Simulation summary

| Crystal | Space group | Case | Theory | Remark | Donor level below the CBM (HSE06) [eV] | HSE06 trap depth of the deepest defect level, relative to the nearest band edge [eV] |
|---|---|---|---|---|---|---|
| pseudobrookite MgTi₂O₅ | - | substitutional Ta impurity at the Ti site (Ta(Ti)) | the study of a defect in HSE06 (with r²SCAN's lattice and size correction) | - | 0.37 | 0.37 |
| orthorhombic InGaN₂ | Pmc2₁ | substitutional Sn impurity at the In site (Sn(In)) | a hydrogen-like model (on r²SCAN's band mass) | a hydrogen-like estimate | 0.01 | 0.01 |